First-principles data

With r2SCAN+D4, we obtain for V_Zn^× (site 1 of 5) in Mg2Zn5S7 (space group R3m, rhombohedral) (42-atom simulation cell) a net magnetic moment of the simulation cell (spin only) of 1.991 μ_B and a maximum local spin moment of 0.366 μ_B.
With PET-MAD-S 1.6 (machine-learned potential), we obtain for the (110) facet of RbCl2F (space group P4/mmm, tetragonal) (11.2 Å thin film) a surface energy per unit area of 0.12 J/m2.
Calculations on the (010) surface of Ti2TaMo6 (space group C2/m) (6.6 Å film) with r2SCAN yield a surface energy per unit area of 2.98 J/m2.
With HSE06+D3(BJ), we obtain for V_S^× (site 4 of 8) in Hf2TiSnS8 (space group P3m1, trigonal) (36-atom supercell, elemental reference states) (remark: doubtful: it includes the strain energy of another functional's geometry) a formation energy of 2.15 eV.